DFT results

DFT-r2SCAN run on Sc2Zn15In2 (R-3m) finished: mean interband ε2 from 800 to 2500 nm = 46
DFT-r2SCAN run on CsGaHP3O10 (P2/c) finished: nearest neighbours (H–O) = 1.19 Å, nearest neighbours (P–O) = 1.50 Å, nearest neighbours (Ga–O) = 1.94 Å, nearest neighbours (Cs–O) = 3.10 Å
r²SCAN+rVV10 run on KAuBr2Cl2 (C2/c) finished: energy above hull = 0.0 meV/atom, cohesive energy = 2.73 eV/atom, density = 4.54 g/cm³, formation energy with spin-orbit coupling = -1.011 eV/atom
r²SCAN+rVV10 run on C20H20Cl14Hg3N4 (P-1) finished: electrons per atom (filled shells, N 2p) = 3.5, band centre from the valence band top (filled shells, N 2p) = -6.99 eV, electrons per atom (filled shells, H 1s) = 0.6, band centre from the valence band top (filled shells, H 1s) = -6.39 eV, electrons per atom (filled shells, Hg 5d) = 9.9, band centre from the valence band top (filled shells, Hg 5d) = -5.07 eV
DFT-r2SCAN run on ScRh2Sb (Fm-3m) finished: absorption of a small sphere in water (400 to 700 nm) = 10 μm²/μm³, absorption of a small sphere in water (700 to 1350 nm) = 6.9 μm²/μm³
r²SCAN+rVV10 run on Cs2NdGdS4 (P-3m1) finished: net moment without the 4f moments of Nd = 0.00 μB per formula unit
r²SCAN+U shifted to the HSE06 gap run on Na2NiPtO4 (P2/m) finished: calculated onset above band gap = 0.58 eV, onset of direct absorption at 10 per μm = 4.12 eV, direct absorption at 589 nm = 0.00 per μm, efficiency of an ideal solar cell 0.5 μm thick by direct absorption = 2.6 %
DFT-r2SCAN run on La2Co2Ga2C (C2/m) finished: largest spin moment within a sphere = 0.86 μB
r²SCAN+U run on CePu2O4 (Fd-3m) finished: sizes of spin moments (with spin-orbit coupling, Ce) = 1.09 μB, sizes of spin moments (with spin-orbit coupling, Pu) = 4.33 μB, net spin moment (with spin-orbit coupling) = 11.68 μB per formula unit
DFT-r2SCAN run on BaRhBN (P4/nmm) finished: field gradient Vzz (B) = -2.22 ×10²¹ V/m², field gradient's asymmetry (B) = 0.00, quadrupole coupling size (B) = 2.18 MHz, highest NQR line (B) = 1.09 MHz, field gradient Vzz (N) = -2.00 ×10²¹ V/m², field gradient's asymmetry (N) = 0.00
r²SCAN+rVV10 run on BaCaMnSe3 (Cmcm) finished: field gradient Vzz (Ba) = -2.57 ×10²¹ V/m², field gradient's asymmetry (Ba) = 0.16, quadrupole coupling size (Ba) = 14.7 MHz, highest NQR line (Ba) = 7.36 MHz, field gradient Vzz (Ca) = 0.38 ×10²¹ V/m², field gradient's asymmetry (Ca) = 0.20
r²SCAN+rVV10 run on CuAuSe2 (C2/m) finished: plasma frequency = 2.94 eV, rms Fermi velocity = 5.73 ×10⁵ m/s, resistivity times mean free path = 34.1 ×10⁻¹⁶ Ω m², lowest plasma frequency = 1.52 eV, highest plasma frequency = 3.50 eV, resistivity times mean free path along best axis = 24.8 ×10⁻¹⁶ Ω m²
DFT-r2SCAN run on Ca3B2S6 (C2/c) finished: bulk modulus = 45 GPa
DFT-r2SCAN run on YPdCu4 (P-6m2) finished: interband ε2 (3 eV) = 9.9, interband ε2 (5 eV) = 5.5
r²SCAN+rVV10 run on FrAuO2 (Cmcm) finished: electrons per atom (filled shells, Au 5d) = 8.8, band centre from the valence band top (filled shells, Au 5d) = -4.18 eV, electrons per atom (filled shells, O 2p) = 5.0, band centre from the valence band top (filled shells, O 2p) = -2.94 eV
DFT-r2SCAN run on Sr5Sn2Bi (I4/mcm) finished: field gradient Vzz (Sn) = 23.2 ×10²¹ V/m², field gradient's asymmetry (Sn) = 0.24, field gradient Vzz (Bi) = 5.35 ×10²¹ V/m², field gradient's asymmetry (Bi) = 0.00, quadrupole coupling size (Bi) = 54.6 MHz, highest NQR line (Bi) = 9.10 MHz